Calculated properties

crystal, symmetry, system, method, remark, result
C3HfTa2V, R3m, "neutral Hf_V defect, 28-site supercell", LDA, -, density of states within about 0.4 eV of the Fermi level 0.558 states/eV per atom
CaTi2O4, Cmcm, -, rev-vdW-DF2, -, density of states within about 0.4 eV of the Fermi level 0.416 states/eV per atom
ordered PdSe0.75S1.25, P3m1, -, HSE03, -, density of states within about 0.4 eV of the Fermi level 0.269 states/eV per atom
Nb3Te4, P6_3/m, -, LDA, -, density of states within about 0.4 eV of the Fermi level 0.487 states/eV per atom
Pt2In3, P-3m1, -, MS0, -, density of states within about 0.4 eV of the Fermi level 0.223 states/eV per atom
Se4TaW, Pmma, "neutral V_Se defect (next to 2 Ta and 1 W), 24-site supercell", r2SCAN, "doubtful: the average over energy may be far from the value at the Fermi level itself, and can even change the other way", density of states within about 0.4 eV of the Fermi level 0.292 states/eV per atom
Ti2Ni3Cu, P-3m1, "neutral Ni-on-Ti antisite, 36-atom cell", PBEsol, doubtful: a reported test of magnetic order or of stability may not show what is said of it, density of states within about 0.4 eV of the Fermi level 0.801 states/eV per atom
Ca2Rh4InSb3, P-4m2, -, vdW-DF-C09, -, density of states within about 0.4 eV of the Fermi level 0.587 states/eV per atom
Fe3Pd4Co, I4/mmm, -, BEEF-vdW, -, density of states within about 0.4 eV of the Fermi level 0.776 states/eV per atom; spin polarisation near the Fermi level -63.70 %; largest spin moment on one atom 3.016 μB
Nb2Se2Te4W, P3m1, "neutral V_Se defect (site 2 of 2), 36-site supercell", LDA, -, density of states within about 0.4 eV of the Fermi level 0.733 states/eV per atom
AsIn3Sb2, Cm, "neutral In_As defect (5-fold site), 24-site supercell", r2SCAN, -, density of states within about 0.4 eV of the Fermi level 0.333 states/eV per atom
ScCoAl5, P4/mmm, -, HSE06, -, density of states within about 0.4 eV of the Fermi level 0.252 states/eV per atom
NSSc4, C2/m, "C_S defect, sublattice concentration 1/6", r2SCAN+SOC, -, density of states within about 0.4 eV of the Fermi level 0.628 states/eV per atom
C3Mo5W, Cm, "neutral V_C defect (next to 4 Mo and 2 W), 36-site supercell", PBEsol, -, density of states within about 0.4 eV of the Fermi level 0.485 states/eV per atom
Bi3SbSn3, P-1, -, PBEsol, -, density of states within about 0.4 eV of the Fermi level 0.546 states/eV per atom
As2GeZn, P-4m2, "Sn_Ge defect, sublattice concentration 1/8", r2SCAN, -, density of states within about 0.4 eV of the Fermi level 0.050 states/eV per atom
HfS2SnTe2, P3m1, -, r2SCAN+rVV10, -, density of states within about 0.4 eV of the Fermi level 0.182 states/eV per atom
ordered Ta0.5Nb0.5N, P321, "neutral V_N defect (next to 3 Nb and 2 Ta), 36-site supercell", r2SCAN, -, density of states within about 0.4 eV of the Fermi level 0.204 states/eV per atom
NbRh3, Pm-3m, "Pt_Rh defect, 3.7% Pt-doped", LDA (VWN), -, density of states within about 0.4 eV of the Fermi level 0.614 states/eV per atom
NiRh4, I4/mmm, "neutral V_Ni defect, 25-site supercell", r2SCAN+rVV10, -, density of states within about 0.4 eV of the Fermi level 1.405 states/eV per atom
Zr6SiSb2, P31m, "Ta substituting for Zr (12-fold site), 1 in 18", r2SCAN+SOC, -, density of states within about 0.4 eV of the Fermi level 0.655 states/eV per atom
AlMn2Ti, P4/mmm, "neutral V_Al defect, 32-site supercell", PBEsol, -, density of states within about 0.4 eV of the Fermi level 0.772 states/eV per atom; spin polarisation near the Fermi level -46.38 %; net spin moment of the cell 24.97 μB; largest spin moment on one atom 1.993 μB
InOSr3, Pm-3m, -, r2SCAN, "doubtful: the average over energy may be far from the value at the Fermi level itself, and can even change the other way", density of states within about 0.4 eV of the Fermi level 0.641 states/eV per atom
RuO2, Pa-3, -, AM05, -, density of states within about 0.4 eV of the Fermi level 0.559 states/eV per atom
C3GeSi3Sn, P3m1, -, r2SCAN+SOC, -, density of states within about 0.4 eV of the Fermi level 0.115 states/eV per atom
ScNi2In, Fm-3m, "Ta substituting for Sc, 1 in 8", vdW-DF3-opt1, -, density of states within about 0.4 eV of the Fermi level 0.662 states/eV per atom
Fe6Ge6Mn, P6/mmm, -, PBEsol, -, density of states within about 0.4 eV of the Fermi level 0.873 states/eV per atom; spin polarisation near the Fermi level -49.60 %; shear modulus (Hill average) 81.80 GPa; Young's modulus (Hill average) 212.7 GPa; elastic constant C11 295.4 GPa; elastic constant C12 130.2 GPa
Cu2LaNi3, P6/mmm, "neutral V_Cu defect, 36-site supercell", r2SCAN, -, density of states within about 0.4 eV of the Fermi level 0.661 states/eV per atom
Ag4GeSb3Te8, R-3m, -, r2SCAN+SOC, -, density of states within about 0.4 eV of the Fermi level 0.289 states/eV per atom
B1 SSc, -, "Zn_Sc defect, 12.5% Zn-doped", vdW-DF2, -, density of states within about 0.4 eV of the Fermi level 0.697 states/eV per atom
FeRh2S4, I4_1/amd, "Ni_Fe defect, sublattice concentration 1/4", LDA, -, density of states within about 0.4 eV of the Fermi level 0.531 states/eV per atom
LaRu2Zn2C, P4/mmm, "Si substituting for C, 1 in 4", PBEsol, -, density of states within about 0.4 eV of the Fermi level 0.461 states/eV per atom